{"compound": "ceria", "space_group": "No. 225", "system": "cleavage along the (311) plane, CaF2-type, interlayer spacing 0.82 Å at the cut, O termination on both faces", "method": "r²SCAN", "remark": "not checked against measurements", "rigid W_sep (both faces together, unrelaxed) [J m-2]": 5.61, "critical cleavage stress σc for rigid separation [GPa]": 31.8, "separation δ at maximum traction [Å]": 0.64, "rigid decohesion energy per bond crossing the cleavage plane [eV]": 0.78}